Computed values

cadmium sulphide (R3m, rhombohedral), +1.5% equibiaxial strain in (0001); HSE06 hybrid DFT; computed energy gap: 2.10 eV; vs lab value: unstrained CdS (wurtzite, zincblende): band gap = 2.42 eV (300 K, direct)